Computed values

| Crystal | System | Functional | Remark | Result |
|---|---|---|---|---|
| SiH2Cl2 adsorbate on the clean (111) surface of copper | adsorbed without dissociation, 1.14/nm² | RPA@PBEsol//r²SCAN+rVV10 | not checked against measurements; the RPA's k-mesh may be too coarse | E_ads (negative for stable adsorption) -0.07 eV |
| lone W adatom on a suspended 1H-MoS2 sheet, one layer thick, strained 6% in biaxial tension, with two nearest S vacancies on opposite surfaces | adsorption site, 79-atom periodic sheet | HSE06+rVV10 on r²SCAN+rVV10 geometries | - | energy of the highest occupied state referenced to the atom-side vacuum level -5.80 eV; lowest unoccupied level relative to vacuum on the atom side -5.26 eV |
| diamond cubic Si | Au–C defect pair (Au_Si–C_Si), -1 charge state, spin-1, near-C_3v symmetry | PBEsol on HSE06 geometries | - | N↑ − N↓ summed over all Au atoms 0.32 electrons; N↑ − N↓ summed over all C atoms 0.03 electrons; N↑ − N↓ summed over all Si atoms 1.65 electrons |
| unpassivated a-HfO2 slab without adsorbates | reaction Hf(NEtMe)4 → Hf(NEtMe)3* + NEtMe* (Hf(NEtMe)4 = tetrakis(ethylmethylamido)hafnium), 1.19 nm² supercell, gas pressure 10 Pa | transition-state theory on optB88-vdW//r²SCAN+rVV10 | r2SCAN+rVV10 missed its lab check on sticking probabilities; crowded by its periodic images; one patch of a glass that a learned potential made; the adsorbed molecule has a nearly broken bond | log10 of the net rate per site in s⁻¹ at 150 °C, ignoring competing reactions 4.1; log10 of the net rate per site in s⁻¹ at 250 °C, ignoring competing reactions 4.1; log10 of the net rate per site in s⁻¹ at 350 °C, ignoring competing reactions 4.0; log10 of the net rate per site in s⁻¹ at 450 °C, ignoring competing reactions 4.0 |